Simulation summary

| Compound | Space group | Case | Method | Remark | Result |
|---|---|---|---|---|---|
| monoclinic CdRh₂Se₄ | C2/m | - | SevenNet-l3i5 (machine-learned potential) | - | polycrystalline shear modulus in the Voigt-Reuss-Hill approximation 15.60 GPa; Hill-averaged Young's modulus 42.84 GPa; Poisson's ratio (Voigt–Reuss–Hill average) 0.373; polycrystalline longitudinal elastic wave velocity vl 3.359 km s⁻¹; transverse elastic wave velocity in the polycrystal 1.510 km s⁻¹; ΘD (elastic) 181.0 K |
| HfMo3Ti2N6 | P3m1 | - | MACE-MPA-0 (machine-learned potential) | - | C44 129.9 GPa; Poisson's ratio (Voigt–Reuss–Hill average) 0.302; polycrystalline longitudinal elastic wave velocity vl 7.756 km s⁻¹; transverse elastic wave velocity in the polycrystal 4.132 km s⁻¹; ΘD (elastic) 631.3 K |
| orthorhombic Tl₂FeFCl₃ | Immm | - | CHGNet 0.3.0 (machine-learned potential) | not the ground state; without LO-TO splitting | ω_max(Γ) 369 cm^-1 |
| monoclinic Pb₂Sn₆Se₇S | Cm | - | rev-vdW-DF2 | - | hole effective mass (harmonic mean over directions) 0.127 m_e |
| tetragonal Nb₉AsO₂₅ | P4/n | - | DFT-PBEsol | - | atomic volume 13.5 Å^3/atom |
| Sc2NbSbO8 | Cmmm | - | DFT-PBEsol | - | lowest zone-centre optic mode frequency (negative when imaginary) -62.27 cm^-1 |
| tetragonal Nb₅Ru | P4/mmm | -1% biaxial strain in the (001) plane | DFT-PBEsol | - | atomic volume 16.5 Å^3/atom |
| monoclinic BaSr₃Au₄Pb₄ | C2/m | - | DFT-r2SCAN | - | ρ_calc 9.404 g/cm³; mean nearest-neighbour (NN) spacing 3.035 angstrom; a 18.86 angstrom; length of lattice vector b 4.939 angstrom; lattice constant c 8.541 angstrom; lattice angle β of the conventional cell 116.5 degrees |